{"formula": "reaction Co(CH2CHCH2)(CO)3* → Co(CH2CHCH2)(CO)2* + CO* on Co/Si-terminated CoSi(100) precovered with 6.4 Cl per nm²", "case": "periodic surface cell of 1.56 square nanometres", "xc": "harmonic transition-state theory on rev-vdW-DF2", "remark": "this method missed its lab check on clean surfaces' barriers; the barrier may be too high, as the path starts above the reactants' lowest state; the saddle has no imaginary mode on a rigid slab; the surface itself rearranges; the layer rearranges into a higher form than its reference, and a lower one may exist; may be too fast, as any rise to the separated fragments isn't counted", "log10(s_r) at 300 °C, with s_r the reactive sticking coefficient without blocking by the layer": -12.3}
{"formula": "monoclinic HfO2", "sg": "P21/c", "case": "F on O's site next to Ti on Hf's site, charge -1, spin 1, on the O site with 3 Hf at a mean 2.08 Å, about C1 symmetry, nucleus: F with 2 Hf at 2.10 to 2.22 Å and 1 Ti at 2.22 Å, part of the defect, 2.22 Å from the atom with the most spin", "xc": "PBEsol on HSE06 geometries", "atomic spin population (Voronoi partitioning) [electrons]": 0.039}
{"formula": "SiHI3 adsorbate on a Mo/Si-terminated (110) slab of tetragonal MoSi2", "xc": "rev-vdW-DF2", "remark": "this method missed its lab check; some starts fell apart, so it may be short-lived", "ΔE_ads (negative for stable adsorption) [eV]": -3.08, "formation energy referenced to gas-phase HI, SiH4 and H2 [eV]": -5.09}
{"formula": "Re adatom on Ti(0001)", "xc": "transition-state theory on RPBE with PBEsol's prefactor", "remark": "the same calculation in r2SCAN+rVV10 missed its lab check on barriers", "adatom hop rate per path along the easy diffusion direction at 25 °C [s⁻¹]": 1.3e+08, "adatom hop rate per path along the easy diffusion direction at 100 °C [s⁻¹]": 9.1e+08, "adatom hop rate per path along the easy diffusion direction at 250 °C [s⁻¹]": 8.1e+09, "adatom hop rate per path along the easy diffusion direction at 400 °C [s⁻¹]": 2.7e+10}
{"formula": "α-Al2O3 (0001) (hydroxylated, bridging OH: 15.3 nm⁻²)", "case": "F atom (bonded to Nb; accepting an H bond from O; one of 5 alike) of intact adsorbed NbF5, adsorbed at a surface density of 0.73 × 10¹⁴ per cm²", "xc": "HSE06 ΔSCF on r2SCAN+rVV10 geometries", "remark": "not checked against measurements; a bond of the surface opens; less sure, as electrons probably drifted into a level that the hole pulls down", "F 1s CLS relative to gas-phase NbF5 (F bonded to Nb, averaged over 5 atoms) [eV]": -2.89}
{"formula": "carbon", "sg": "Fd-3m", "case": "substitutional Se (SeC), in the q = +2 charge state", "xc": "r2SCAN + T-matrix", "remark": "not checked against measurements", "lowest resonance frequency in phonon scattering from the phase shifts, including broad resonances [THz]": 9.1}
{"formula": "pseudomorphic Al0.25Ga0.75N layer on a GaN(0001) substrate", "case": "Al atom (bonded to 3 N at 1.81 Å; 2.4 Å from the defect's centre; 3.4 Å into the Al0.25Ga0.75N from the interface at the N face (000-1) of GaN) at an N vacancy (charge +3; 4.1 Å into the Al0.25Ga0.75N from the interface at the N face (000-1) of GaN) in a stack", "xc": "HSE06 ΔSCF", "remark": "atoms' shifts narrowly missed their lab check; one small model of the interface; the alloy is an ordered stand-in; the frozen core made Al's shifts 12% off in test molecules", "E_B(Al 2p, with defect) − E_B(Al 2p, same atom without defect) [eV]": 1.82}
{"formula": "diantimony tritelluride", "case": "Te recoil, tetradymite structure, primary knock-on atom coordinated by 3 Sb, 140-atom simulation cell at 0 K with the r2SCAN+rVV10 lattice, recoil roughly parallel to one bond, toward the neighbour (about 3° off), 3° from the nearest bond direction, 53° from [0001], straight-line path passing 0.2 Å from the Sb atom 3.0 Å ahead, single 35.7 eV recoil event", "xc": "PBEsol on r2SCAN geometries", "remark": "not checked against measurements; may depend on the cell's size, as an interstitial ended nearer an image of its vacancy; a replacement chain ran right across the periodic cell, so a large crystal's damage may differ", "E_stored (relaxed defect configuration) [eV]": 4.10}
{"formula": "amorphous Ga-Zn oxide (Ga:Zn = 1:5)", "case": "Ga atom (bonded to 4 O at 1.82 to 1.88 Å) (the higher in coupling of 2 such), defect-free, quenched sample 7", "xc": "r2SCAN with semicore states", "remark": "such values missed their lab check; a learned potential made the glass", "NQCC C_Q for Ga-71 [MHz]": 14.6}
{"formula": "elemental rhodium", "sg": "Fm-3m", "case": "(111) cleavage with Ti replacing Rh atoms at the fracture plane, 4.0 Ti atoms/nm² (1 per 4 primitive surface cells), charge-neutral supercell, cleaved between atomic layers 2.19 Å apart", "xc": "RPBE on rescaled r2SCAN geometries", "remark": "the same calculation in r2SCAN missed its lab check; may be of another magnetic state", "E_seg per Ti atom (bulk → relaxed cleavage surface, negative values weaken cohesion) [eV]": 0.36, "relative change in relaxed work of separation with respect to the pure crystal [%]": 6.2}
{"formula": "reaction MoO2(acac)2* → MoO2(acac)* + acac* on Mo(110) precovered with 1.1 acac per nm²", "case": "1.75 nm² cell, acac: acetylacetonate", "xc": "rev-vdW-DF2", "remark": "this method missed its lab check on clean surfaces' barriers; the program warned about an electronic state; the barrier may be far too high, as the path may not begin at the reactant's lowest pose; the search may have missed a lower arrangement of the layer", "E_a from the adsorbed reactant [eV]": 0.56}
{"formula": "ZB gallium monoarsenide", "case": "defect pair of S on the As site and a H interstitial defect (S(As)–H(i)), charge +1, spin 1/2, about C3v symmetry, nucleus: As with 4 Ga at 2.42 to 2.46 Å, 3.64 Å from the atom with the most spin, mean of 3 alike", "xc": "r2SCAN on HSE06 geometries", "remark": "this charge is never the stable one; the isotropic part lacks core polarization; in a test radical the isotropic part was over 25% off the all-electron value", "⁷⁵As isotropic hyperfine coupling constant a_iso [MHz]": 11.7, "axial hyperfine interaction parameter b for ⁷⁵As (where A∥ = a + 2b) [MHz]": 0.78}
{"formula": "elemental tantalum", "sg": "P42/mnm", "case": "C bound to a monovacancy, energetically preferred site on the Ta sublattice", "xc": "r2SCAN+rVV10 on rescaled r2SCAN geometries", "remark": "not checked against measurements; includes the vacancy's move to another kind of site", "log10 of the vacancy-to-host-atom ratio at which half of the carbon is trapped at 100 °C": -5.2, "log10 of the vacancy-to-host-atom ratio at which half of the carbon is trapped at 400 °C": -3.0, "log10 of the vacancy-to-host-atom ratio at which half of the carbon is trapped at 800 °C": -2.0}
{"formula": "gas-phase protonolysis NiCl2 + (CH3)3CNH2 → Ni((CH3)3CNH)Cl + HCl", "xc": "ωB97X-D3(BJ)", "ΔS_rxn at 298 K and 1 bar [J/(mol K)]": -4.0, "ΣZPE(products) − ΣZPE(reactants) [kJ/mol]": -14.1}
{"formula": "(001)-oriented polar orthorhombic Hf0.5Zr0.5O2 film (space group Pca2_1) between two short-circuited RuAl(110) electrodes", "case": "8 cation planes thick, ordered alloy, CsCl-type RuAl strained to fit the film, abrupt single-domain model, polarization counted from cubic fluorite, with 1 O added for each outermost cation at its top interface, polarized toward the top interface", "xc": "LDA on r2SCAN+rVV10 geometries", "remark": "not checked against measurements", "top-interface CBO shift from the stoichiometric-interface value [eV]": -0.10}
{"formula": "Si(100)-(2×1) with one OH and one H coadsorbed on each dimer in a non-alternating arrangement along the row", "case": "C atom (in a molecule with no bond to the surface; bonded to H, C and N; C-C 1.37 Å, C-N 1.38 Å) of intact adsorbed imidazole, adsorbed at a surface density of 0.85 × 10¹⁴ per cm²", "xc": "PBEsol ΔSCF on r2SCAN+rVV10 geometries", "remark": "the surface is metastable, as it has a lower form", "C 1s BE (vs. E_vac of the adsorbate-free surface, one-point calibration to experiment) [eV]": 290.73}
{"formula": "disilicon dinitride oxide", "sg": "Cmc21", "case": "antisite O on the N sublattice (ON), M_tot = 0 μ_B at q = +1, M_tot = 1 μ_B at q = 0", "xc": "HISS", "remark": "one charge is never the lowest (negative U); this method missed its lab check", "trap level E_t − E_v (0/+) [eV]": 5.23, "trap depth E_c − E_t (0/+) [eV]": 2.20}
{"formula": "SiH3SiH2SiH2* → SiH3SiH2* + SiH2* on the Sc/Si-terminated ScSi(010) surface (lattice parameters c < a < b)", "xc": "harmonic transition-state theory on RPBE//rev-vdW-DF2", "remark": "an adsorbate has partly split", "log10(k_1/s⁻¹), forward step, T = 200 °C": 6.4, "log10(k_1/s⁻¹), forward step, T = 300 °C": 7.5, "log10(k_1/s⁻¹), forward step, T = 400 °C": 8.4}
{"formula": "gaseous CH2OMe", "case": "name: methoxymethyl radical", "xc": "binary-encounter-Bethe (BEB) theory on G0W0 levels//ωB97X-D3(BJ)", "remark": "not checked against measurements", "total electron-impact ionization cross section at 8 eV [Å²]": 0.0251, "total electron-impact ionization cross section at 10 eV [Å²]": 0.221, "total electron-impact ionization cross section at 12 eV [Å²]": 0.409, "total electron-impact ionization cross section at 15 eV [Å²]": 0.964, "total electron-impact ionization cross section at 20 eV [Å²]": 2.38, "total electron-impact ionization cross section at 30 eV [Å²]": 4.79}
{"formula": "the reaction CH3CH2I* → CH3CHI* + H* on Ru(0001) precovered with 1.3 hfac per nm²", "case": "1.59 nm² cell, hfac: hexafluoroacetylacetonate", "xc": "optB88-vdW//rev-vdW-DF2", "remark": "not checked against measurements", "reaction energy with each species adsorbed separately [eV]": -0.11}
{"formula": "amorphous indium gallium zinc oxide with an atomic ratio of In:Ga:Zn = 3:1:1", "case": "In atom (bonded to 4 O; to 5 O without the defect; 3.67 Å from the defect) at interstitial H (charge +1; as a hydroxyl; nearest metals Ga at 2.4 Å, Zn at 2.4 Å, Zn at 2.7 Å, In at 3.0 Å and In at 3.2 Å)", "xc": "r²SCAN", "remark": "not checked against measurements; a learned potential made the glass; without the cell's charged background, about 0.2 eV higher per unit of positive charge; with the core hole its sign may differ", "initial-state In 1s binding energy relative to the average for indium in the defect-free film [eV]": 0.38, "initial-state ΔBE(In 1s) vs. the same atom without the defect [eV]": 0.06}
{"formula": "a-InGaO (In:Ga = 1:1)", "case": "O atom (bonded to 1 In and 2 Ga; 3.83 Å from the defect) at interstitial H (charge -1; as H on metal; nearest metals In at 1.8 Å, Ga at 2.9 Å, Ga at 3.0 Å, Ga at 3.2 Å and Ga at 3.3 Å)", "xc": "r²SCAN", "remark": "not checked against measurements; a learned potential made the glass; usually not the lowest form at this charge; without the cell's charged background, about 0.2 eV higher per unit of positive charge; with the core hole its sign may differ", "initial-state O 1s binding energy relative to the average for oxygen in the defect-free film [eV]": 0.08, "initial-state ΔBE(O 1s) vs. the same atom without the defect [eV]": -0.15}
{"formula": "Mn-doped InGaZnO4 (R3m, 11.1% of Ga sites substituted, 1.4×10²¹ cm⁻³)", "case": "ordered uncharged dopants in a crystal with separate gallium and zinc layers, r2SCAN-optimized lattice of the undoped material, spin-orbit effects ignored", "xc": "TASK on r2SCAN geometries", "remark": "not checked against measurements", "VBM shift upon doping, with host-core alignment [eV]": 0.032, "VBM spectral weight [%]": 75, "percentage contribution of manganese to the valence band maximum (VBM) [%]": 7.8, "E_v(minority spin) − E_v(majority spin) [eV]": -0.120, "ΔE_CBM (doped minus undoped, host cores aligned) [eV]": 0.112, "spectral weight retained by the conduction band edge [%]": 97}
{"formula": "ZnSe (F-43m) with Br on 3.12% of the Se sites (6.9×10²⁰ cm⁻³)", "case": "periodic array of neutral dopants, at the undoped r2SCAN lattice, no spin-orbit coupling", "xc": "HSE06 on r2SCAN geometries", "remark": "not checked against measurements", "VBM shift upon doping, with host-core alignment [eV]": -0.071, "VBM spectral weight [%]": 97, "percentage contribution of bromine to the valence band maximum (VBM) [%]": 0.8, "ΔE_CBM (doped minus undoped, host cores aligned) [eV]": -0.132, "spectral weight retained by the conduction band edge [%]": 99, "atom-projected weight of Br at the conduction band edge E_C [%]": 1.2}